Computed values

Within rev-vdW-DF2, dissociation of adsorbed AlHF into AlF* and H* on Al-terminated NiAl(100) is found to have an aluminum-hydrogen distance in the activated complex (bond being broken) of 2.76 Å, a rigid-slab imaginary frequency at the first-order saddle point, given as a positive number of 515 1/cm, a net charge on the adsorbate at the saddle point (Bader partitioning) of -0.76 e and a zero-point energy correction to the forward activation energy of -0.06 eV.